Simulation summary

Crystal & Symmetry & System & Theory & Result & lab value \\
\hline
YTe$_2$ & P$\bar{3}$m1 & - & r2SCAN+D4 & volume 35 Å³ per atom & - \\
PbAs$_2$O$_6$ & P$\bar{3}$1m & temperature: 300 & Boltzmann equation in the hybrid HSE06 & direction-averaged lattice thermal conductivity κ$_{lat}$ at room temperature from the HSE06 phonon BTE 8.36 W/m·K; mean phonon Γ/ω (HSE06, 300 K) 1.3 %; coherence fraction κ$_C$/κ$_L$ at room temperature (HSE06, BTE) 2.82 % & - \\
CH & R-3m & - & rev-vdW-DF2 & magnetic moment per atom 0.0 Bohr magnetons per atom & - \\
TlGaO$_2$ & P2$_1$2$_1$2$_1$ & - & r2SCAN+rVV10 & compression modulus 74 GPa & - \\
Be$_2$Al$_3$BS$_8$ & P$\bar{4}$ & - & r2SCAN meta-GGA & volume 18 Å³ per atom & - \\
AgBe2AlTe4 & I-4 & - & r2SCAN+rVV10 & volume 26 Å³ per atom & - \\
Hf2Nb5Te2 & I4/mmm & spin-orbit: if heavy & Eliashberg theory (on r2SCAN's linear response, with PBEsol's spin-orbit correction) & ξ$_0$ (clean limit, r2SCAN + any SOC correction) 116 nm; r2SCAN Fermi-surface spread of the superconducting gap Δ$_k$, including any spin-orbit correction 75 %; product λ⟨ω²⟩ of EPC constant and mean square phonon frequency in r2SCAN, with any SOC correction 182 meV² & - \\
Cd$_4$In$_6$Sb$_{12}$Te & I$\bar{4}$3m & - & r2SCAN meta-GGA & magnetic moment per atom 0.0 Bohr magnetons per atom & - \\
Li$_2$BaSnS$_4$ & I$\bar{4}$2m & - & r2SCAN+rVV10 & ρ 3.51 g cm⁻³; E$_{compound}$ − E$_{competing}$ phases -35 meV atom⁻¹; cohesive energy E$_c$ 4.12 eV atom⁻¹ & density = 3.52 g/cm³ (tetragonal, calculated from X-ray cell) \\
YCuSeS & P3m1 & - & r2SCAN meta-GGA & compression modulus 72 GPa & - \\
PbHfO4 & Cmmm & temperature: 300, grain: 20 & Boltzmann equation in PET-MAD, on a structure that the potential relaxed and DFT didn't & κ$_C$/(κ$_P$ + κ$_C$) at room temperature (phonon BTE, ML potential) 1.00 %; four-phonon scattering fraction for heat-carrying phonons at room temperature (BTE, MLIP) 5.0 %; phonon MFP at 50% of cumulative κ$_L$ at room temperature from the Boltzmann transport equation with an MLIP 41.5 nm; lattice thermal conductivity along the a axis at room temperature from the Boltzmann transport equation with a machine learning interatomic potential 18.07 W/m·K; MLIP-BTE κ$_l$ ∥ b at room temperature 15.26 W/m·K; c-axis phonon thermal conductivity κ$_{ph}$ at room temperature (Boltzmann transport equation, MLFF) 24.72 W/m·K & - \\
CaBi & Fm$\bar{3}$m & - & rev-vdW-DF2 & volume 34 Å³ per atom & - \\
ThCr2Si2-type Ir$_{2}$PrSi$_{2}$ & - & - & the free ion's multiplets & μ$_{eff}$ (free f ion, 300 K) 3.6 μB & - \\
Ba$_3$SbN & P6$_3$/mmc & - & Meep, on r2SCAN with the gap of HSE06 & WGP ER (λ = 248 nm) 24.3 dB; wire grid polarizer transmission (248 nm) 44 % & - \\
GaAl$_2$C & P3m1 & - & r2SCAN meta-GGA & E$_{compound}$ − E$_{competing}$ phases 70 meV atom⁻¹; DOS at E$_F$ 0.14 per eV per atom & - \\
Co3Pd2O9 & P-1 & gap: HSE06, wavelength: 365, period: 100, width: 30, height: 150 & r2SCAN with the gap of HSE06, with independent particles & index of refraction of the film at 365 nm 3.09; imaginary refractive index k of the film at 365 nm 1.83 & - \\
Li2Hf3N4 & R-3m & - & r2SCAN meta-GGA & heat of formation -1.6 eV atom⁻¹ & - \\
gallium nitride (GaN) & R3m & - & r2SCAN meta-GGA & r2SCAN electronic dielectric constant 5.48 & GaN (hexagonal, P63mc): electronic permittivity = 5.35 (298 K) \\
palladium ditelluride (PdTe$_2$) & P$\bar{3}$m1 & - & r2SCAN+rVV10 & modulus of rigidity 27 GPa; elastic modulus (E) 70 GPa & - \\
ordered Cd$_{0.375}$Zn$_{0.625}$Br$_2$ & C2 & - & HSE06 hybrid DFT & computed electronic band gap 4.1 eV & - \\
RbZn$_2$Sb$_2$ & Pnma & - & r2SCAN meta-GGA & modulus of rigidity 17 GPa; elastic modulus (E) 44 GPa & - \\
pentatitanium trisilicide (Ti$_5$Si$_3$) & I4/mcm & spin-orbit: if heavy & r2SCAN meta-GGA & ω$_{ln}$ 23.0 meV; clean-limit λ$_L$ (r2SCAN, SOC-corrected where applicable) 96 nm; ξ$_0$ (clean limit, r2SCAN + any SOC correction) 1397 nm; product λ⟨ω²⟩ of EPC constant and mean square phonon frequency in r2SCAN, with any SOC correction 256 meV² & - \\
Ge4O7F & Imm2 & - & r2SCAN meta-GGA & ρ 5.81 g cm⁻³; E$_{compound}$ − E$_{competing}$ phases 165 meV atom⁻¹; cohesive energy E$_c$ 4.72 eV atom⁻¹; DOS at E$_F$ 0.09 per eV per atom & - \\
Cs$_2$Te$_3$ & Cmc2$_1$ & - & r2SCAN meta-GGA & volume 47 Å³ per atom & - \\
BaCeP$_2$ & R$\bar{3}$m & wavelength: 850, thickness: 1500, diameter: 20, bias: 2, gap: HSE06, bands: hse06 & a photodiode's simulation (drift-diffusion, with HSE06's gap and carriers and r2SCAN's spectrum) & photodiode cut-off frequency 2.18 GHz; QE at 850 nm 100 %; bandwidth-efficiency product (BEP) 2.18 GHz; saturation photocurrent per unit area 254.0 A/cm² & - \\
LiTaO2 & P63/mmc & - & TASK & computed energy difference ΔE$_g$ between the smallest direct and fundamental band gaps in TASK 0.00 eV & - \\
ordered Ga$_{0.75}$Al$_{0.25}$N & I$\bar{4}$2m & temperature: 300, mass of: Al, mass: 69.7 & Boltzmann equation in PET-MAD, on a structure that the potential relaxed and DFT didn't, with Al's mass set to 69.7 & coherence fraction κ$_C$/κ$_L$ at room temperature (MLIP, BTE, one element's mass changed) 0.20 %; MLP-BTE ratio of four-phonon to total scattering for heat-conducting modes at room temperature, with the mass of one atomic species altered 6.0 %; κ-weighted median phonon MFP at room temperature with mass substitution on one element (Boltzmann transport, ML force field) 256.6 nm; a-axis phonon thermal conductivity κ$_{ph}$ at room temperature (Boltzmann transport, machine-learned force field, one element's mass artificially changed) 191.66 W/m·K; b-axis lattice thermal conductivity κ$_{lat}$ at room temperature with mass substitution on one element (machine-learned interatomic potential, phonon BTE) 191.66 W/m·K; lattice thermal conductivity along the c axis at room temperature (BTE, machine-learning potential) with the atomic mass of one element changed 174.80 W/m·K & - \\
NaHg$_8$ & P6/mmm & - & r2SCAN meta-GGA & heat of formation -0.1 eV atom⁻¹ & - \\
wurtzite-stannite copper cadmium germanium sulfide & Pmn2$_1$ & - & r2SCAN meta-GGA & ρ 4.62 g cm⁻³; E$_{compound}$ − E$_{competing}$ phases -4 meV atom⁻¹; cohesive energy E$_c$ 3.59 eV atom⁻¹ & density = 4.6 g/cm³ (orthorhombic, from X-ray cell) \\
IrTaO$_4$ & P$\bar{4}$2$_1$m & - & HSE06 hybrid DFT & computed smallest direct gap 2.74 eV & - \\
CoFe2N3 & Imm2 & - & Meep, on r2SCAN & WGP ER (λ = 193 nm) 12.8 dB; wire grid polarizer transmission (193 nm) 24 % & - \\
ZrMo$_6$S$_8$ & P$\bar{1}$ & - & r2SCAN meta-GGA & volume 19 Å³ per atom & - \\